DFT results

Al3Lu2Pt (R-3m, rhombohedral), keeping the La2PtAl3 lattice
functional: PBEsol
phonon resistivity ρ_ph perpendicular to c at T = 300 K: 42.05 uOhm cm
ρ_ph(300 K) along c: 33.10 uOhm cm
λ_e-ph: 0.676
electron mean free path (EMFP) at 300 K: 3.477 nm